N occupying the oxygen site in a-Ga2O3, O site, pre-defect bonds to Ga of 1.86/1.90/1.92 Å, EF = EC, vs. ½N2 and ½O2 / DD-PBE0 (remark: a learned potential made the glass; not checked against measurements, and a related check on crystals missed; a single hole may be bound too weakly; one site in one model) / formation energy (charge 0): 4.93 eV
CH2CNHC* on Co(0001) / optB88-vdW//rev-vdW-DF2 (remark: the same calculation in rev-vdW-DF2 missed its lab check) / formation energy (against CH4(g), NH3(g) and H2(g)): 4.23 eV
CH2CHCH2NC adsorbed on Ni-terminated δ-Ni2Si(100) (axes b < a < c) / rev-vdW-DF2 (remark: this method missed its lab check) / formation energy (against CH4(g), NH3(g) and H2(g)): 4.22 eV
adsorbed SiF2CH3 on the Mo–Si-terminated t-MoSi2(110) surface (t = tetragonal) / optB88-vdW//rev-vdW-DF2 (remark: the same calculation in rev-vdW-DF2 missed its lab check) / formation energy (against CH4(g), SiH4(g), HF(g) and H2(g)): -3.41 eV
PH* on Ru(0001) / RPBE//rev-vdW-DF2 (remark: the same calculation in rev-vdW-DF2 missed its lab check) / formation energy (against PH3(g) and H2(g)): -1.74 eV
hydrogen at an interstitial site near the junction of monoclinic-phase HfO2(001) and amorphous SiO2, 4.7 Å into the monoclinic HfO2 from interface 1, bonded to 1 O at charge +1, bonded to 3 Hf at charge -1, Fermi level at the VBM of monoclinic HfO2, against H2 molecules / r2SCAN meta-GGA (remark: one site in one model; not checked against measurements) / formation energy (charge +1): -1.84 eV / formation energy (charge -1): 4.61 eV
F interstitial in amorphous In-Ga-Zn-O (In:Ga:Zn = 1:1:2), fluoride site at q = -1, bond lengths F–Ga 2.05 Å and F–In 2.15 Å, EF at the CBM, referenced to ½F2 / r2SCAN meta-GGA (remark: a learned potential made the glass; not checked against measurements; one site in one model) / formation energy (charge -1): -2.79 eV
RhI2 on Si-terminated RhSi(011) in the MnP structure, indexed with b < a < c / r²SCAN+rVV10//rev-vdW-DF2 (remark: the same calculation in rev-vdW-DF2 missed its lab check) / formation energy (against Rh(s), HI(g) and H2(g)): -3.25 eV
SiBrN(CH3)2 adsorbed on Si-terminated ZrSi2(021) (axes c < a < b) / rev-vdW-DF2 (remark: this method missed its lab check) / formation energy (against CH4(g), NH3(g), SiH4(g), HBr(g) and H2(g)): -0.53 eV
Si on Hf's site near the interface of HfO2 on Si(001), 4.1 Å into the amorphous HfO2 from interface 2, the lower (001) face of Si against HfO2, at a site bonded to 7 O, Fermi level at the VBM of Si, against Si and hcp Hf / HSE06 hybrid DFT (remark: one site in one model; not converged with the cell's size; a hybrid's energy for a metal is a doubtful reference; not checked against measurements) / formation energy (charge 0): 3.39 eV
N occupying the oxygen site in amorphous 2:1:2 In-Ga-Zn oxide, O site with Zn–O = 1.96 Å and In–O = 2.10, 2.18, 2.33 Å before defect formation, EF = E_CBM, chemical potentials from ½N2 and ½O2 / HSE06 (relaxed in HSE06) (remark: a learned potential made the glass; not checked against measurements, and a related check on crystals missed; one site in one model; may include the glass's own relaxation) / formation energy (charge 0): 4.74 eV / formation energy (charge -1): 4.19 eV
V_O near the a-HfO2/a-In3GaZn2O8 interface, at a depth of 6.4 Å in amorphous In3GaZn2O8 from interface 1, with 1 Ga, 2 In and 1 Zn nearest neighbors, EF = E_VBM of a-In3GaZn2O8, relative to molecular O2 / HISS (remark: one site in one model; not checked against measurements) / formation energy (charge 0): 3.85 eV
F on O's site in amorphous In-Ga oxide (In:Ga = 1:1), at an O site originally bonded to Ga at 1.82 Å, In at 2.03 Å, Ga at 2.11 Å, Fermi level at the conduction band minimum, against ½F2 and ½O2 / HSE06 (relaxed in HSE06) (remark: a learned potential made the glass; not checked against measurements; one site in one model) / formation energy (charge +1): -0.84 eV
a-Ga-Zn-O (Ga:Zn = 5:1) containing an O_i defect, Fermi level at the CBM, chemical potential set by ½O2, site forming a peroxide-type O–O dimer in the 0 charge state, with Ga neighbors at 2.06 and 2.07 Å from one atom and 1.93 and 2.06 Å from the other / HSE06 (relaxed in HSE06) (remark: a learned potential made the glass; not checked against measurements, and a related check on crystals missed; one site in one model) / formation energy (charge 0): 0.72 eV / formation energy (charge -1): -0.37 eV / formation energy (charge -2): -2.63 eV
interstitial H near the interface of Al2O3 on As-terminated In0.5Ga0.5As(001), 0.3 Å into the amorphous Al2O3 from interface 2, the lower As-terminated (001) face of In0.5Ga0.5As against Al2O3, bonded to 1 O at charge +1, bonded to 2 Al at charge -1, Fermi level at the VBM of In0.5Ga0.5As, against H2 molecules / HISS (remark: one site in one model; its depth differs with its charge; not checked against measurements) / formation energy (charge -1): 1.28 eV
interstitial F in amorphous In-Ga-Zn oxide (In:Ga:Zn = 1:4:1), at a site where it rests at charge -1 as a fluoride ion, with F bonded to Ga at 1.90 Å, Zn at 2.01 Å, Fermi level at the conduction band minimum, against ½F2 / r2SCAN meta-GGA (remark: a learned potential made the glass; not checked against measurements; one site in one model) / formation energy (charge -1): -3.23 eV
CH3NH adsorbed on Ni/Si-terminated NiSi(111) / RPBE//rev-vdW-DF2 (remark: the same calculation in rev-vdW-DF2 missed its lab check) / formation energy (against CH4(g), NH3(g) and H2(g)): 0.43 eV
F occupying the oxygen site in amorphous 1:3:2 In-Ga-Zn oxide, on a threefold O site with Ga (1.82, 1.83 Å) and Zn (1.99 Å) neighbors in the defect-free host, Fermi energy at the conduction band edge, with respect to ½F2 and ½O2 / HISS (remark: a learned potential made the glass; not checked against measurements; one site in one model) / formation energy (charge +1): 0.53 eV
Mo((CH3)3CN)2(N(CH3)2)(NH3) adsorbed on Mo/N-terminated β-Mo2N(001) / r²SCAN+rVV10//rev-vdW-DF2 (remark: the same calculation in rev-vdW-DF2 missed its lab check; the program warned about an electronic state; some starts fell apart, so it may be short-lived) / formation energy (against Mo(s), CH4(g), NH3(g) and H2(g)): 4.05 eV
SiClI/C49-TiSi2(021) (Si-terminated, a < c < b) / optB88-vdW//rev-vdW-DF2 (remark: the same calculation in rev-vdW-DF2 missed its lab check) / formation energy (against HCl(g), SiH4(g), HI(g) and H2(g)): -2.38 eV
MoCl on Cl-precovered Mo(110) (7.1 Cl/nm²), 1.12 nm² surface supercell / RPBE//rev-vdW-DF2 (remark: the same calculation in rev-vdW-DF2 missed its lab check on clean surfaces) / formation energy (against Mo(s), HCl(g) and H2(g)): 0.73 eV / change in adsorption energy from the clean surface (positive if weaker): 1.17 eV
hydrogen at an interstitial site near the interface of nitrided SiO2 with the polar basal faces of 4H-SiC, 3.5 Å into the amorphous SiO2 from interface 1, the Si face, (0001), of 4H-SiC against nitrided SiO2, bonded to 1 C at charge +1, bonded to 1 Si at charge -1, Fermi level at the VBM of 4H-SiC, against H2 molecules / HSE06 hybrid DFT (remark: one site in one model; its depth differs with its charge; not checked against measurements) / formation energy (charge +1): -2.17 eV / formation energy (charge -1): 3.58 eV
interstitial O2 molecule in a-InZnO with In:Zn = 2:1, cavity-adjacent position occupied in the 0 charge state by spin-triplet O2, both O atoms uncoordinated by metal, εF at the CBM, chemical potential taken from O2 gas / DD-PBE0 (remark: a learned potential made the glass; not checked against measurements, and a related check on crystals missed; without dispersion; one site in one model) / formation energy (charge 0): 1.55 eV / formation energy (charge -1): 0.46 eV / formation energy (charge -2): -0.03 eV
O2_i molecule in a-In-Ga-Zn-O at an In:Ga:Zn atomic ratio of 3:2:1, void-adjacent site average, EF = E_CBM, vs. O2(g) / HISS (remark: a learned potential made the glass; not checked against measurements, and a related check on crystals missed; without dispersion) / formation energy (charge 0): 1.12 eV / formation energy (charge -1): 0.05 eV / formation energy (charge -2): -0.72 eV
O at an interstitial site in low-density amorphous InGaZnO4, ρ = 5.53 g cm⁻³, at a site where it rests at charge 0 as a peroxide ion, with O bonded to Ga at 1.86 Å, and O bonded to Zn at 2.12 Å, Zn at 2.14 Å, In at 2.22 Å, Fermi level at the conduction band minimum, against ½O2 / r2SCAN meta-GGA (remark: a learned potential made the glass; not checked against measurements, and a related check on crystals missed; one site in one model) / formation energy (charge 0): 0.55 eV / formation energy (charge -2): -0.53 eV
O vacancy capturing one H in amorphous In-Ga-O (In:Ga = 2:1), site average, EF at the conduction-band edge, referenced to ½O2 and ½H2 / HSE06 (relaxed in HSE06) (remark: a learned potential made the glass; not checked against measurements) / formation energy (charge +1): 2.92 eV
F-for-O substitution in amorphous In-Zn oxide with 1 In to every 1 Zn, on a threefold O site with Zn (1.87, 1.95 Å) and In (2.03 Å) neighbors in the defect-free host, Fermi energy at the conduction band edge, with respect to ½F2 and ½O2 / HISS (remark: a learned potential made the glass; not checked against measurements; one site in one model) / formation energy (charge +1): -0.99 eV / formation energy (charge -1): -0.65 eV
AlFI adsorbed on IrAl(110) exposing both Al and Ir atoms / optB88-vdW//rev-vdW-DF2 (remark: the same calculation in rev-vdW-DF2 missed its lab check; some starts fell apart, so it may be short-lived) / formation energy (against Al(s), HF(g), HI(g) and H2(g)): -4.59 eV
CH2N adspecies on the Al termination of CuAl2(001) (theta phase) / rev-vdW-DF2 (remark: this method missed its lab check) / formation energy (against CH4(g), NH3(g) and H2(g)): 0.51 eV
Ta(HI)(NH)I adsorbed on N-terminated ε-TaN(10-11) / r²SCAN+rVV10//rev-vdW-DF2 (remark: the same calculation in rev-vdW-DF2 missed its lab check) / formation energy (against Ta(s), HI(g), NH3(g) and H2(g)): -4.50 eV
Ti(CH3CH(CH2)CH3)(N(CH3)2)2Cl adsorbed on Al-terminated γ-TiAl(110) / r²SCAN+rVV10//rev-vdW-DF2 (remark: the same calculation in rev-vdW-DF2 missed its lab check; the slab's lower magnetic state isn't used) / formation energy (against Ti(s), CH4(g), NH3(g), HCl(g) and H2(g)): 2.37 eV
CH3CC(ads) on PtSi(011) (b < a < c setting) with outermost Si layer / RPBE//rev-vdW-DF2 (remark: the same calculation in rev-vdW-DF2 missed its lab check) / formation energy (against CH4(g) and H2(g)): 4.18 eV